Computed values

triclinic C2H2CuN3 (space group P-1, #2); r2SCAN+rVV10; hole DOS effective mass: 5.5 m_0; effective density of states for holes at T = 300 K: 3.3e+20 cm⁻³; energy separation ΔE to the next valence band: 0.03 eV
orthorhombic AgSeF5 (space group Pnma, #62); r2SCAN+rVV10; hole DOS effective mass: 17 m_0; effective density of states for holes at T = 300 K: 1.7e+21 cm⁻³; energy separation ΔE to the next valence band: 0.00 eV
monoclinic C5H3CuN5O2 (space group C2/c, #15); r2SCAN+rVV10; hole DOS effective mass: 13 m_0; effective density of states for holes at T = 300 K: 1.2e+21 cm⁻³; splitting between the top valence band and the next same-spin band: 0.00 eV
monoclinic Bi2HgO4 (bismuth mercury oxide) (space group C2/m, #12); r2SCAN+rVV10; hole DOS effective mass: 2.0 m_0; effective density of states for holes at T = 300 K: 6.8e+19 cm⁻³; energy separation ΔE to the next valence band: 0.37 eV
monoclinic ordered SnSe1.5S0.5 (space group Pm, #6); r2SCAN+rVV10; hole DOS effective mass: 1.8 m_0; effective density of states for holes at T = 300 K: 6.2e+19 cm⁻³; energy separation ΔE to the next valence band: 0.08 eV
monoclinic CrPSe3S (space group C2/m, #12); r2SCAN+rVV10; hole DOS effective mass: 1.5 m_0; effective density of states for holes at T = 300 K: 4.5e+19 cm⁻³; splitting between the top valence band and the next same-spin band: 0.08 eV
monoclinic KTaOBr4 (space group C2, #5); r2SCAN+rVV10; hole DOS effective mass: 4.8 m_0; effective density of states for holes at T = 300 K: 2.6e+20 cm⁻³; energy separation ΔE to the next valence band: 0.03 eV
In4(P2S6)3 (space group P21/c); r2SCAN+rVV10; hole DOS effective mass: 2.2 m_0; effective density of states for holes at T = 300 K: 8.2e+19 cm⁻³; energy separation ΔE to the next valence band: 0.00 eV